amorphous HfO2 with 6.7 OH per nm², reaction C2H2N3* + H* → triazole at a full inhibitor layer of 1,2,4-triazole (bound by triazole + OH* → C2H2N3* + H2O; 4.2 per nm²), 1.19 nm² cell by transition-state theory on r2SCAN+rVV10 (remark: this method missed its lab check on layers' densities and losses; one patch of a glass that a learned potential made; other bonds change too) => Arrhenius activation energy Ea,f of the forward step, T = 250 °C 1.09 eV, log10(A/s⁻¹) for the forward reaction at 250 °C 13.7, 250 °C rate constant in the forward direction, as log10(k/s⁻¹) 3.2, log10 kr (reverse reaction, kr in s⁻¹) at 250 °C 5.7, Ea for desorption of the gaseous product (Arrhenius, 250 °C) 1.48 eV, log₁₀ of the Arrhenius prefactor for desorption of the gaseous reaction product, in s⁻¹, at 250 °C 17.3